Computed values

With r2SCAN+rVV10, we obtain for Na2LiBiCl6 (space group R3, #146) a shortest Li–Cl bond length of 2.52 Å, a shortest Bi–Cl bond length of 2.69 Å and a shortest Na–Cl bond length of 2.71 Å.
With DFT-r2SCAN, we obtain for AuAsF6 (space group C2/c, #15) a shortest As–F bond length of 1.72 Å and a shortest Au–F bond length of 2.12 Å.
With r2SCAN+rVV10, we obtain for C12H9ClN4O6 (space group P21, #4) a shortest H–N bond length of 1.01 Å, a shortest H–O bond length of 1.05 Å, a shortest C–H bond length of 1.08 Å, a shortest C–O bond length of 1.22 Å, a shortest O–N bond length of 1.22 Å and a shortest C–N bond length of 1.33 Å.
Calculations on SrGe2P2 (space group P42mc, #105) with DFT-r2SCAN yield a shortest Ge–P bond length of 2.31 Å and a shortest Sr–P bond length of 3.22 Å.
Calculations on TaNi2Ru (space group P4/mmm, #123) with DFT-r2SCAN yield a distance between nearest nickel atoms of 2.59 Å and a shortest Ta–Ru bond length of 2.59 Å.
With DFT-r2SCAN, we obtain for Y2Ni2Pt5Zn (space group P4/mbm) a shortest Ni–Pt bond length of 2.52 Å, a shortest Y–Ni bond length of 2.61 Å and a shortest Pt–Zn bond length of 2.77 Å.
Calculations on Zr2C (space group R-3m, #166) with DFT-r2SCAN yield a shortest Zr–C bond length of 2.30 Å.
With DFT-r2SCAN, we obtain for Y3TaB7 (space group Cmcm, #63) a distance between nearest boron atoms of 1.83 Å, a shortest Ta–B bond length of 2.36 Å and a shortest Y–B bond length of 2.67 Å.
With DFT-r2SCAN, we obtain for Rb3K2IO6 (space group C2/m) a shortest I–O bond length of 1.91 Å, a shortest K–O bond length of 2.72 Å and a shortest Rb–O bond length of 2.75 Å.
With DFT-r2SCAN, we obtain for YScCTe (space group P-3m1, #164) a shortest Sc–C bond length of 2.45 Å, a shortest Y–C bond length of 2.53 Å and a shortest Sc–Te bond length of 2.95 Å.
Calculations on ZrTiSi2 (space group Pmc21) with DFT-r2SCAN yield a distance between nearest silicon atoms of 2.42 Å, a shortest Zr–Si bond length of 2.65 Å and a shortest Ti–Si bond length of 2.66 Å.
Calculations on ErPdGa (space group Pnma) with DFT-r2SCAN yield a shortest Pd–Ga bond length of 2.58 Å and a shortest Er–Pd bond length of 2.88 Å.
Calculations on Ti2Ir5ZnB2 (space group P4/mbm) with DFT-r2SCAN yield a shortest Ir–B bond length of 2.15 Å, a shortest Ir–Zn bond length of 2.57 Å and a shortest Ti–B bond length of 2.58 Å.
With r2SCAN+rVV10, we obtain for RbKBeBr4 (space group P21/m, #11) a shortest Be–Br bond length of 2.18 Å, a shortest K–Br bond length of 3.22 Å and a shortest Rb–Br bond length of 3.46 Å.
Calculations on C11H12F3NO2 (space group P21, #4) with r2SCAN+rVV10 yield a shortest H–O bond length of 0.98 Å, a shortest H–N bond length of 1.02 Å, a shortest C–H bond length of 1.08 Å, a shortest C–O bond length of 1.23 Å, a shortest C–F bond length of 1.34 Å and a distance between nearest carbon atoms of 1.39 Å.
With r2SCAN+rVV10, we obtain for BaAgScTe2Se (space group Cmcm, #63) a shortest Ag–Se bond length of 2.62 Å, a shortest Ag–Te bond length of 2.73 Å, a shortest Sc–Se bond length of 2.89 Å and a shortest Ba–Se bond length of 3.30 Å.
Calculations on ScIr2Al2 (space group P4/mbm, #127) with DFT-r2SCAN yield a shortest Ir–Al bond length of 2.54 Å and a distance between nearest scandium atoms of 2.83 Å.
Calculations on C7H6Cl2N2O (space group P21/c) with r2SCAN+rVV10 yield a shortest H–N bond length of 1.02 Å, a shortest C–H bond length of 1.08 Å, a shortest C–O bond length of 1.23 Å, a distance between nearest carbon atoms of 1.39 Å and a shortest C–Cl bond length of 1.74 Å.
With DFT-r2SCAN, we obtain for TiV5C4 (space group C2/m, #12) a shortest V–C bond length of 2.01 Å and a shortest Ti–C bond length of 2.10 Å.
Calculations on C10H9Cl2NO3 (space group P-1, #2) with r2SCAN+rVV10 yield a shortest H–O bond length of 1.01 Å, a shortest H–N bond length of 1.02 Å, a shortest C–H bond length of 1.08 Å, a shortest C–O bond length of 1.23 Å, a distance between nearest carbon atoms of 1.38 Å and a shortest C–Cl bond length of 1.74 Å.
Calculations on Ca2Fe2O5 (space group Pbam) with r2SCAN+U yield a shortest Fe–O bond length of 1.88 Å and a shortest Ca–O bond length of 2.34 Å.
With r2SCAN+rVV10, we obtain for C8H8CuF6N4Sb (space group P-1, #2) a shortest C–H bond length of 1.08 Å, a shortest C–N bond length of 1.33 Å, a shortest Sb–F bond length of 1.89 Å and a shortest Cu–N bond length of 1.91 Å.
Calculations on Rb2BaUTe4 (space group P2/m, #10) with r2SCAN+rVV10 yield a shortest U–Te bond length of 3.04 Å, a shortest Ba–Te bond length of 3.43 Å and a shortest Rb–Te bond length of 3.55 Å.
With DFT-r2SCAN, we obtain for Fe5IrPt2 (space group I4/mmm, #139) a distance between nearest iron atoms of 2.61 Å, a shortest Fe–Ir bond length of 2.61 Å and a shortest Fe–Pt bond length of 2.61 Å.